r2SCAN+rVV10 run on bare WC(0001), W termination, reaction HfCl4 → HfCl3* + Cl* at a full inhibitor layer of aniline (bound by aniline → C6H6N* + ½ H2; 3.4 per nm²), 0.88 nm² periodic slab model (remark: the inhibitors move aside, over an unknown barrier; the layer has a lower form) finished: reacting Hf-Cl distance at the transition state = 3.84 Å, reacting Cl-W distance at the transition state = 3.05 Å, reacting Hf-W distance at the transition state = 4.57 Å
r2SCAN+rVV10 run on bare Cu(111), reaction HfCl4 → HfCl3* + Cl* at a full inhibitor layer of thiophene (bound by thiophene → C4H3S* + ½ H2; 4.7 per nm²), 1.48 nm² cell (remark: the inhibitors move aside, over an unknown barrier) finished: reacting Hf-Cl distance at the transition state = 3.69 Å, reacting Cl-Cu distance at the transition state = 2.22 Å
r2SCAN+rVV10 run on clean (111) surface of iridium, reaction HfCl4 → HfCl3* + Cl* at a full inhibitor layer of (dimethylamino)trimethylsilane (bound by SiMe3(NMe2) → SiC5H14N* + ½ H2; 1.9 per nm²), 1.59 nm² periodic slab model (remark: the inhibitors move aside, over an unknown barrier) finished: reacting Hf-Cl distance at the transition state = 3.39 Å
r2SCAN+rVV10 run on bare Ru(0001), reaction HfCl4 → HfCl3* + Cl* at a full inhibitor layer of 1-hexene (bound by BuCHCH2 → C6H11* + ½ H2; 4.4 per nm²), 1.57 nm² cell (remark: the inhibitors move aside, over an unknown barrier) finished: reacting Hf-Cl distance at the transition state = 3.55 Å, reacting Hf-Ru distance at the transition state = 2.88 Å, reacting Cl-Ru distance at the transition state = 2.32 Å